| formula | space group | system | method | remark | result | experiment |
|---|---|---|---|---|---|---|
| Si8 Ta1 W2 Zr1 | C222 | - | r²SCAN | - | DOS within ~0.4 eV of EF 0.308 states/eV per atom | - |
| linnaeite (cobalt(II,III) sulfide) | - | - | WC | - | DOS within ~0.4 eV of EF 0.610 states/eV per atom | - |
| Al6 C10 Hf3 Ti3 | P3m1 | under 10 GPa pressure | GGA-PBE | - | DOS within ~0.4 eV of EF 0.113 states/eV per atom | - |
| Fe2 Mn1 Ni5 Pd4 | Pmm2 | -1% (001) biaxial strain | GGA-PBEsol | - | DOS within ~0.4 eV of EF 0.831 states/eV per atom; spin polarization near the Fermi level -40.55 %; largest on-site spin moment 3.415 Bohr magnetons; energy relative to the unstrained structure 2.023 meV atom⁻¹; average in-plane stress (σxx + σyy)/2 (tensile > 0) -2.726 GPa | - |
| Cd1 Cr2 Te4 | Fd-3m | - | LDA | - | DOS within ~0.4 eV of EF 0.248 states/eV per atom; spin polarization near the Fermi level 39.28 %; largest on-site spin moment 2.915 Bohr magnetons | - |
| TiTaWN3 | Pm | at 3 GPa | r2SCAN+rVV10 | - | DOS within ~0.4 eV of EF 0.181 states/eV per atom | - |
| FePt2Cu | Pmmm | +2% uniaxial strain along [010], other dimensions held | GGA-PBEsol | - | DOS within ~0.4 eV of EF 0.742 states/eV per atom; largest on-site spin moment 3.104 Bohr magnetons; stress along the uniaxial loading direction (positive for tension) 5.826 GPa | - |
| Fe1 O3 S1 Sc2 | P-6m2 | in the ferromagnetic phase | GGA-PBE | - | DOS within ~0.4 eV of EF 0.203 states/eV per atom; spin polarization near the Fermi level -60.22 %; largest on-site spin moment 3.412 Bohr magnetons | - |
| Co3PtSi8 | Pmmm | - | LDA | - | DOS within ~0.4 eV of EF 0.293 states/eV per atom | - |
| elemental silicon (Si) | R-3m | under 10 GPa pressure | GGA-PBE | - | DOS within ~0.4 eV of EF 0.414 states/eV per atom; relative enthalpy ΔH vs. the Pm-3m polymorph 9.84 meV atom⁻¹ | - |
| Al1 Ga2 N2 P1 | P3m1 | +1.5% (0001) biaxial strain | GGA-PBE | - | DOS within ~0.4 eV of EF 0.060 states/eV per atom; energy relative to the unstrained structure 4.900 meV atom⁻¹; average in-plane stress (σxx + σyy)/2 (tensile > 0) 3.645 GPa | - |
| C4 Ge3 Pb7 | R3m | under 3 GPa pressure | GGA-PBE | - | DOS within ~0.4 eV of EF 0.377 states/eV per atom | - |
| C3 Cr1 Nb1 Ta1 | Amm2 | without spin polarization | r²SCAN | - | DOS within ~0.4 eV of EF 0.653 states/eV per atom | - |
| NiAs-type ferrous telluride | - | initial space group P63/mmc | LDA | - | DOS within ~0.4 eV of EF 0.992 states/eV per atom; spin polarization near the Fermi level -20.25 %; largest on-site spin moment 1.298 Bohr magnetons | FeTe (P4/nmm): ordered moment 2.3 μB (for Fe, approximate) |
| Co2 Ni1 Ru1 Si8 | Cm | under 4 GPa pressure | r2SCAN+rVV10 | - | DOS within ~0.4 eV of EF 0.315 states/eV per atom | - |
| Cr1 N6 Nb2 Ta2 W1 | P-6 | - | GGA-PBE | doubtful | DOS within ~0.4 eV of EF 0.510 states/eV per atom | - |
| Li2 S7 Sr1 Ta2 | I4/mmm | - | r²SCAN | doubtful | DOS within ~0.4 eV of EF 0.119 states/eV per atom | - |
| Mo3AlC2 MAX phase | - | - | GGA-PBE | - | DOS within ~0.4 eV of EF 0.703 states/eV per atom | - |
| Co3 Ni1 Si8 | C2/m | -1.5% (100) biaxial strain | GGA-PBE | - | DOS within ~0.4 eV of EF 0.273 states/eV per atom; energy relative to the unstrained structure 6.082 meV atom⁻¹; average in-plane stress (σxx + σyy)/2 (tensile > 0) -4.831 GPa | - |
| B2 N3 Sb1 | P63/mmc | - | LDA | - | DOS within ~0.4 eV of EF 0.376 states/eV per atom | - |
| Mo3 S8 Zr1 | P-6m2 | - | r2SCAN+D3(BJ) | - | DOS within ~0.4 eV of EF 0.135 states/eV per atom | - |
| Ge8Si7C | Cm | -0.8% uniaxial strain along [001] | r²SCAN | - | DOS within ~0.4 eV of EF 0.065 states/eV per atom | - |
| Ba3 Hf1 Nb2 O9 | P4/mmm | under 3 GPa pressure | GGA-PBEsol | - | DOS within ~0.4 eV of EF 0.168 states/eV per atom | - |
| Nb1 O8 Ti2 W1 | Cm | +1% (001) biaxial strain | r2SCAN+SOC | - | DOS within ~0.4 eV of EF 0.153 states/eV per atom | - |
| WMo2ReS8 | Pmm2 | +2.4% uniaxial strain along [010] | GFN1-xTB (tight binding) | doubtful: it relaxed to a cell whose proportions differ from the given one's by over 8% | DOS within ~0.4 eV of EF 0.213 states/eV per atom; energy relative to the unstrained structure 2.160 meV atom⁻¹; stress along the uniaxial loading direction (positive for tension) 1.550 GPa | - |
| As6 B3 Ga2 Sb1 | P3m1 | - | rev-vdW-DF2 | - | DOS within ~0.4 eV of EF 0.408 states/eV per atom | - |
| HfZr3N4 | P-3m1 | P-3m1 order with 12% unlike pairs | GGA-PBE | - | DOS within ~0.4 eV of EF 0.274 states/eV per atom; energy per atom referenced to the P-6m2 atomic arrangement 0.672 meV atom⁻¹ | - |
| Pt1 Si1 Ti1 | Pnma | using the ZrPtSi cell parameters | GGA-PBE | - | DOS within ~0.4 eV of EF 0.575 states/eV per atom; shear modulus (VRH average) 68.02 GPa; E_VRH 170.8 GPa | - |
| Al2 Be2 Cd1 Ni1 | Pm | under 12 GPa pressure | r²SCAN | - | DOS within ~0.4 eV of EF 0.334 states/eV per atom | - |
| Mo4AlS8 | F-43m | -1.5% biaxial strain in the (001) plane | GGA-PBEsol | doubtful: the average over energy may be far from the value at the Fermi level itself, and can even change the other way | DOS within ~0.4 eV of EF 0.367 states/eV per atom | - |
| Ni1 Si8 Ti7 | Pm | +2.4% (001) biaxial strain | LDA | - | DOS within ~0.4 eV of EF 0.634 states/eV per atom | - |
| Nb2 S8 Sn1 W1 | C2/m | - | GFN1-xTB (tight binding) | - | DOS within ~0.4 eV of EF 0.630 states/eV per atom; shear modulus (VRH average) 24.93 GPa; E_VRH 63.26 GPa | - |